Calculated properties

| Compound | Symmetry | System | Functional | Remark | Result |
|---|---|---|---|---|---|
| stannic sulfide | P-3m1 | 1T polytype, uniaxial tension along [0001], all other stress components relaxed | r2SCAN+rVV10 | - | transverse strain (perpendicular to the load and to [2-1-10], at 1% tensile strain) -0.1 %; transverse strain (perpendicular to the load and to [2-1-10], at 2.5% tensile strain) -0.1 %; transverse strain (perpendicular to the load and to [2-1-10], at 5% tensile strain) -0.2 %; transverse strain (perpendicular to the load and to [2-1-10], at 7.5% tensile strain) -0.3 %; transverse strain (perpendicular to the load and to [2-1-10], at 8.8% tensile strain) -0.3 %; transverse strain (perpendicular to the load and to [2-1-10], at 9.4% tensile strain) -0.3 % |
| β-Si3N4(0001) surface with 6.0 F and 6.0 NH per nm² | - | surface Si atom (bonded to F and 2 N, and to O of the adsorbate; 1.1 Å below the adsorbate-free surface's top heavy atom) beside adsorbed atomic O, adsorption density 0.67 nm⁻² | r2SCAN on r2SCAN+rVV10 geometries | a bond of the surface opens | Bader charge of Si (ground state) 3.15 e; Bader charge of Si (with the core hole, counting its charge) 3.24 e |
| N on O's site near the interface of amorphous Al2O3 on amorphous InGa3Zn2O8 | - | 0.2 Å into the amorphous InGa3Zn2O8 from interface 1, at a site bonded to 1 Al + 1 Ga + 1 Zn, Fermi level at the VBM of amorphous InGa3Zn2O8, against N2 molecules and O2 molecules | r2SCAN | one site in one model; includes a wider rearrangement of the stack; not converged with the cell's size; not checked against measurements | formation energy (charge +4) 0.77 eV; formation energy (charge +2) 2.25 eV |
| 4H-carborundum | P6_3mc | Mg_{Si}–C_{i} pair, 4H polytype, charge +1, Cs symmetry, local vibrational mode: the highest of 8, shared by the defect's Mg and C | r2SCAN | - | isotope shift of the harmonic wavenumber (¹³C in place of ¹²C at the defect's C) -16.7 cm-1; isotope shift of the harmonic wavenumber (²⁶Mg in place of ²⁴Mg at the defect's Mg) -3.7 cm-1; isotope shift of the harmonic wavenumber (¹³C in place of ¹²C at a C 1.52 Å from the defect's C) -9.4 cm-1 |
| surface reaction Hf(NH3)Br3_ads → Hf(NH2)Br3_ads + H_ads on HfN(100), Hf/N termination | - | - | harmonic transition-state theory on rev-vdW-DF2 | this method missed its lab check on barriers; the barrier may be too low, as DFT didn't follow the whole path | log10 of the forward rate constant in s⁻¹ (200 °C) 10.6; log10 of the forward rate constant in s⁻¹ (300 °C) 10.9; log10 of the forward rate constant in s⁻¹ (400 °C) 11.1; log10 of the backward rate constant in s⁻¹ (300 °C, per site at unit coverages) -4.3 |
| polar Pca2₁ phase of HfO2 with 3.12 cat.% Y and 3.12 cat.% P | - | no applied stress, one SQS realization with cell contents Hf30YPO64 | r2SCAN+rVV10 | - | mean Bader charge of Y 2.25 e; mean Bader charge of Hf 2.73 e; mean Bader charge of P 3.83 e; mean Bader charge of O -1.38 e |
| gaseous OsF2 | - | name: osmium difluoride | binary-encounter-Bethe (BEB) theory on G0W0 levels//ωB97X-D3(BJ) | not checked against measurements | total electron-impact ionization cross section at 70 eV 8.06 Å²; total electron-impact ionization cross section at 100 eV 8.22 Å²; total electron-impact ionization cross section at 200 eV 7.10 Å²; total electron-impact ionization cross section at 500 eV 4.50 Å²; total electron-impact ionization cross section at 1000 eV 2.82 Å² |
| alpha-aluminum(III) oxide | - | Hf_{Al}–Y_{Al} pair, charge 0, spin 1/2, about C3 symmetry, nucleus: Al with 6 O at 1.84 to 2.01 Å, 3.53 Å from the atom with the most spin, mean of 3 alike | r2SCAN on HSE06 geometries | the isotropic part lacks core polarization | isotropic ²⁷Al hyperfine coupling a 2.61 MHz; axial ²⁷Al hyperfine coupling b (A∥ = a + 2b) 0.48 MHz |
| bare α-quartz SiO2(0001), closed by siloxane bridges | - | reaction Sn(NMe2)4 → Sn(NMe2)3* + NMe2* (dissociative adsorption), 1.44 nm² surface cell | HSE06-D3(BJ)//r2SCAN+rVV10 | not checked against measurements | adsorption energy before reaction (negative if bound) -0.77 eV |
| O_N defect near the Al2O3-on-GaN(0001) interface | - | 6.1 Å into the GaN from interface 2, the N face, (000-1), of GaN against Al2O3, at a site bonded to 4 Ga, Fermi level at the VBM of GaN, against O2 molecules and N2 molecules | r2SCAN | one site in one model; not checked against measurements | formation energy (charge +1) -3.56 eV |
| gas-phase protolysis Pt(CH3)3Cp + HI → Pt(CH3)3I + CpH | - | - | ωB97X-D3(BJ) | - | Pt-I distance (new bond in the first product) 2.60 Å; Pt-I Mayer bond order (new bond in the first product) 0.80; Hirshfeld charge on the Pt in the first product 0.46 e; H-C distance (new bond in the second product) 1.11 Å; H-C Mayer bond order (new bond in the second product) 0.92 |
| wurtzite aluminium nitride | P6_3mc | B_{Al}–Zr_{Al} pair, charge +1, C1 symmetry, local vibrational mode: the 2nd highest of 3 found about its light atoms, mostly of atoms other than the defect's B, in a phonon gap | RPBE at r2SCAN's lattice | its lab check passed, but had no case like this; the structure may be metastable in r2SCAN; the defect has a further local mode, which wasn't calculated | harmonic wavenumber 599 cm-1 |
| clean (100) surface of TiN | - | C atom (in CH3Cl2Si; bonded to 3 H and Si) of reacted SiMeCl3 (split into CH3Cl2Si (on Ti) and Cl (on Ti)), adsorption density 0.86 nm⁻² | PBEsol ΔSCF on r2SCAN+rVV10 geometries | its lab check passed, but had no case like this; other products may be lower; the hole is probably overscreened in this small cell; a charge-transfer final state, so the main line may lie higher | core-level C 1s binding energy (from the Fermi level, calibrated to one measured line) 284.52 eV |
| gallium dangling bond back-bonded to three N atoms with an F atom added, near the interface of Si3N4 on the polar faces of GaN | - | 0.6 Å inside GaN from interface 1, Si3N4/GaN on the (0001) Ga face | HSE06 | one site in one model; the site was built around H, so may be tight; a lower structure may be missing; the passivant also bonds to other atoms; not checked against measurements | passivation reaction energy (negative if exothermic) exchanging atoms with F2 molecules (Fermi level at mid-gap of GaN) -4.30 eV; passivation reaction energy (negative if exothermic) from HF, releasing 1/2 H2 (Fermi level at mid-gap of GaN) -1.40 eV |
| gas-phase ligand-exchange TS for WO(CH3)2F2 + Al(CH3)3 → WO(CH3)3F + Al(CH3)2F | - | singlet pathway, elementary step 2 of 2 | ωB97X-D3(BJ) | - | magnitude of the imaginary frequency 83 cm-1; total Hirshfeld charge on the first reactant's atoms -0.17 e |
| amorphous In-Zn mixed oxide with a molar In-to-Zn ratio of 1:2 | - | O atom (bonded to 4 In; 2.53 Å from the defect) at an O vacancy holding two H (charge 0; as two H on metals; the missing O was bonded to 1 In and 3 Zn; nearest metals Zn at 1.8 Å, In at 1.8 Å, Zn at 2.2 Å, Zn at 2.7 Å and In at 3.2 Å) | HSE06 on r2SCAN geometries | such values missed their lab check; a learned potential made the glass | quadrupole coupling C_Q of ¹⁷O -2.03 MHz |